Simulation summary

r²SCAN predicts that AuPt2Pd3 (P4/mmm) has a net magnetization of 0.2 μB per atom.